First-principles data

Compound  Symmetry  Method  Remark  Highest Γ-point phonon frequency [cm⁻¹]
Ti5Ir  Cmmm  PET-OMAD-S (machine-learned potential)  without LO-TO splitting  270